Computed values

## Y3LuO8 [Cm]
PBEsol results
shear modulus (Hill average): 62.39 GPa
Young's modulus (Hill average): 165.6 GPa
highest zone-centre vibration of the computed cell: 896.6 cm⁻¹
energy of mixing from YO2 and LuO2 in the C2/m structure: 2.210 meV/atom
Poisson's ratio (Hill average): 0.327
longitudinal speed of sound in a polycrystal: 6.193 km/s

## orthorhombic PdNi₅ [#65]
EAM (force field) results
shear modulus (Hill average): 69.70 GPa
Young's modulus (Hill average): 183.7 GPa
Poisson's ratio (Hill average): 0.318
longitudinal speed of sound in a polycrystal: 5.238 km/s
transverse speed of sound in a polycrystal: 2.706 km/s
elastic Debye temperature: 398.2 K

## tetragonal SrPbWMoO₈ [#82]
PET-OMat-S (machine-learned potential) results
shear modulus (Hill average): 25.76 GPa
Young's modulus (Hill average): 68.10 GPa
elastic constant C11: 102.8 GPa
elastic constant C12: 56.58 GPa
elastic constant C13: 42.75 GPa
elastic constant C33: 88.21 GPa

## CsMgCuSe2 [Cmme]
PBEsol results
shear modulus (Hill average): 11.33 GPa
Young's modulus (Hill average): 29.07 GPa
Poisson's ratio (Hill average): 0.283
longitudinal speed of sound in a polycrystal: 2.872 km/s
transverse speed of sound in a polycrystal: 1.580 km/s

## hexagonal Ti₄C₂AsSe [#187]
PET-MAD-S 1.6 (machine-learned potential) results
shear modulus (Hill average): 121.5 GPa
Young's modulus (Hill average): 286.0 GPa
elastic constant C11: 279.3 GPa
elastic constant C12: 72.64 GPa
elastic constant C13: 76.66 GPa
elastic constant C33: 321.5 GPa

## rhombohedral InGa₄As₅ [#160]
PET-OMat-S (machine-learned potential) results
shear modulus (Hill average): 33.32 GPa
Young's modulus (Hill average): 83.36 GPa
elastic constant C11: 104.3 GPa
elastic constant C12: 33.26 GPa
elastic constant C13: 27.68 GPa
elastic constant C33: 116.4 GPa

## ZrSeTe [F-43m]
PET-OMAD-S (machine-learned potential) results
shear modulus (Hill average): 19.45 GPa
Young's modulus (Hill average): 49.02 GPa
elastic constant C11: 55.17 GPa
elastic constant C12: 23.52 GPa
elastic constant C44: 22.33 GPa
Poisson's ratio (Hill average): 0.260

## Al5P2Sb3 [Imm2]
PET-MAD-S 1.6 (machine-learned potential) results
shear modulus (Hill average): 34.54 GPa
Young's modulus (Hill average): 87.01 GPa
Poisson's ratio (Hill average): 0.260
Vickers hardness (empirical estimate): 5.215 GPa
longitudinal speed of sound in a polycrystal: 5.395 km/s
transverse speed of sound in a polycrystal: 3.074 km/s

## PbSi4C5 [P3m1]
PET-MAD-S 1.6 (machine-learned potential) results
shear modulus (Hill average): 131.5 GPa
Young's modulus (Hill average): 317.8 GPa
elastic constant C11: 387.2 GPa
elastic constant C12: 95.72 GPa
elastic constant C13: 65.40 GPa
elastic constant C33: 406.6 GPa

## orthorhombic Ti₃Pt₂PdCu₂Al [#38]
SevenNet-l3i5 (machine-learned potential) results
shear modulus (Hill average): 32.39 GPa
Young's modulus (Hill average): 90.41 GPa
Poisson's ratio (Hill average): 0.396
longitudinal speed of sound in a polycrystal: 4.370 km/s
transverse speed of sound in a polycrystal: 1.815 km/s
elastic Debye temperature: 248.4 K

## Ta8Si3Ge [P422]
MACE-MPA-0 (machine-learned potential) results
shear modulus (Hill average): 100.3 GPa
Young's modulus (Hill average): 264.4 GPa
elastic constant C11: 384.6 GPa
elastic constant C12: 196.3 GPa
elastic constant C13: 182.9 GPa
elastic constant C33: 305.3 GPa

## monoclinic BaMoO₄ [#11]
r²SCAN results
shear modulus (Hill average): 14.76 GPa
Young's modulus (Hill average): 39.13 GPa
energy relative to the I41/a structure: 56.29 meV/atom
Poisson's ratio (Hill average): 0.326
longitudinal speed of sound in a polycrystal: 3.450 km/s

## monoclinic AlNbO₄ [#12]
PBEsol results
shear modulus (Hill average): 78.29 GPa
Young's modulus (Hill average): 206.1 GPa
Poisson's ratio (Hill average): 0.316
longitudinal speed of sound in a polycrystal: 8.196 km/s
transverse speed of sound in a polycrystal: 4.251 km/s

## tetragonal Pt₂CoAl [#123]
MACE-MPA-0 (machine-learned potential) results
shear modulus (Hill average): 92.38 GPa
Young's modulus (Hill average): 243.5 GPa
elastic constant C11: 304.1 GPa
elastic constant C12: 174.8 GPa
elastic constant C13: 184.0 GPa
elastic constant C33: 310.8 GPa

## trigonal Cd₂Hg₂SeTe₃ [#156]
Stillinger-Weber (force field) results
shear modulus (Hill average): 18.23 GPa
Young's modulus (Hill average): 48.11 GPa
elastic constant C11: 70.55 GPa
elastic constant C12: 33.73 GPa
elastic constant C13: 29.76 GPa
elastic constant C33: 73.20 GPa

## monoclinic In₂GaAl₃As₄Sb₂ [#8]
PBEsol results
shear modulus (Hill average): 29.35 GPa
Young's modulus (Hill average): 75.27 GPa
highest zone-centre vibration of the computed cell: 345.8 cm⁻¹
energy of mixing from In3Al3As4Sb2 and Ga3Al3As4Sb2 in the Cm structure: 18.88 meV/atom
Poisson's ratio (Hill average): 0.282
Vickers hardness (empirical estimate): 4.432 GPa

## rhombohedral CaPdP₂O₆ [#146]
MACE-MPA-0 (machine-learned potential) results
remark: doubtful: the cell is unstable against strain in DFT
shear modulus (Hill average): 8.43 GPa
Young's modulus (Hill average): 22.33 GPa
elastic constant C11: 66.94 GPa
elastic constant C12: 26.23 GPa
elastic constant C13: 6.04 GPa
elastic constant C33: 20.59 GPa

## rhombohedral Ga₅Al₂SbAs₆ [#160]
PET-OMAD-S+D3(BJ) (machine-learned potential) results
shear modulus (Hill average): 35.68 GPa
Young's modulus (Hill average): 91.02 GPa
elastic constant C11: 121.3 GPa
elastic constant C12: 43.08 GPa
elastic constant C13: 36.47 GPa
elastic constant C33: 133.2 GPa

## BeCu2SnSe2S2 [C2]
PBEsol results
shear modulus (Hill average): 32.74 GPa
Young's modulus (Hill average): 86.03 GPa
highest zone-centre vibration of the computed cell: 506.4 cm⁻¹
energy of mixing from BeCu2SnSe4 and BeCu2SnS4 in the I-4 structure: 6.964 meV/atom
Poisson's ratio (Hill average): 0.314
longitudinal speed of sound in a polycrystal: 4.871 km/s

## Ag3Al5 [P-6m2]
PET-OMat-S (machine-learned potential) results
shear modulus (Hill average): 19.77 GPa
Young's modulus (Hill average): 54.93 GPa
elastic constant C11: 119.8 GPa
elastic constant C12: 57.08 GPa
elastic constant C13: 62.62 GPa
elastic constant C33: 143.7 GPa

## orthorhombic In₆P₂As₃Sb [#25]
PBEsol results
shear modulus (Hill average): 26.88 GPa
Young's modulus (Hill average): 69.54 GPa
Poisson's ratio (Hill average): 0.294
Vickers hardness (empirical estimate): 4.059 GPa
longitudinal speed of sound in a polycrystal: 4.134 km/s
transverse speed of sound in a polycrystal: 2.234 km/s

## tetragonal Cs₂SrSnTe₄ [#121]
PET-MAD-S 1.6 (machine-learned potential) results
shear modulus (Hill average): 5.77 GPa
Young's modulus (Hill average): 15.32 GPa
elastic constant C11: 26.60 GPa
elastic constant C12: 5.34 GPa
elastic constant C13: 8.87 GPa
elastic constant C33: 36.66 GPa

## rhombohedral BaSr₂Al₃Sn₃H₃ [#146]
MACE-MPA-0 (machine-learned potential) results
shear modulus (Hill average): 26.39 GPa
Young's modulus (Hill average): 65.42 GPa
elastic constant C11: 94.79 GPa
elastic constant C12: 33.78 GPa
elastic constant C13: 24.26 GPa
elastic constant C33: 47.67 GPa

## cubic NaCdP [#216]
SOGGA results
shear modulus (Hill average): 31.38 GPa
Young's modulus (Hill average): 78.62 GPa
elastic constant C11: 99.87 GPa
elastic constant C12: 29.50 GPa
elastic constant C44: 29.08 GPa

## tetragonal Ga₂SbS₄ [#87]
HSE06 results
shear modulus (Hill average): 11.89 GPa
Young's modulus (Hill average): 28.74 GPa
elastic constant C11: 41.65 GPa
elastic constant C12: -11.18 GPa
elastic constant C13: 3.89 GPa
elastic constant C33: 94.30 GPa

## LaAu4In2 [I4/mmm]
PET-MAD-S 1.6 (machine-learned potential) results
shear modulus (Hill average): 21.23 GPa
Young's modulus (Hill average): 59.05 GPa
elastic constant C11: 149.6 GPa
elastic constant C12: 78.45 GPa
elastic constant C13: 57.64 GPa
elastic constant C33: 131.0 GPa

## trigonal SrCaAg₂P₂ [#164]
PET-OMAD-S (machine-learned potential) results
shear modulus (Hill average): 37.12 GPa
Young's modulus (Hill average): 92.88 GPa
elastic constant C11: 145.2 GPa
elastic constant C12: 55.04 GPa
elastic constant C13: 32.84 GPa
elastic constant C33: 71.41 GPa

## MoSi2-type FeAl₂
r²SCAN results
shear modulus (Hill average): 132.7 GPa
Young's modulus (Hill average): 313.9 GPa
elastic constant C11: 306.2 GPa
elastic constant C12: 90.38 GPa
elastic constant C13: 114.1 GPa
elastic constant C33: 239.0 GPa

## monoclinic Rb₂LiAgThO₄ [#8]
MACE-MPA-0 (machine-learned potential) results
shear modulus (Hill average): 11.70 GPa
Young's modulus (Hill average): 31.44 GPa
highest zone-centre vibration of the computed cell: 562.2 cm⁻¹
Poisson's ratio (Hill average): 0.343
longitudinal speed of sound in a polycrystal: 2.914 km/s
transverse speed of sound in a polycrystal: 1.423 km/s

## orthorhombic GeO₂ [#33]
PET-OMAD-S (machine-learned potential) results
shear modulus (Hill average): 20.24 GPa
Young's modulus (Hill average): 45.21 GPa
Poisson's ratio (Hill average): 0.117
longitudinal speed of sound in a polycrystal: 3.543 km/s
transverse speed of sound in a polycrystal: 2.334 km/s
elastic Debye temperature: 304.5 K
experiment: GeO2 (amorphous): Young's modulus 43 GPa, Poisson's ratio 0.192, Debye temperature 309 K (low-temperature limit); GeO2 (rutile structure, P42/mnm): shear modulus 150.8 GPa (298 K, isotropic average); GeO2 (rutile, P42/mnm): longitudinal speed of sound 8.56 km/s (293 K, Hill average of single-crystal elastic constants, ultrasonic pulse), transverse speed of sound 4.85 km/s (polycrystal)

## hexagonal TiNiC [#189]
SevenNet-l3i5 (machine-learned potential) results
shear modulus (Hill average): 54.52 GPa
Young's modulus (Hill average): 149.4 GPa
elastic constant C11: 233.1 GPa
elastic constant C12: 175.8 GPa
elastic constant C13: 159.1 GPa
elastic constant C33: 272.1 GPa

## Pd10ZnIn [C2/m]
MACE-MPA-0 (machine-learned potential) results
shear modulus (Hill average): 43.54 GPa
Young's modulus (Hill average): 118.8 GPa
Poisson's ratio (Hill average): 0.364
longitudinal speed of sound in a polycrystal: 4.305 km/s
transverse speed of sound in a polycrystal: 1.991 km/s
elastic Debye temperature: 266.8 K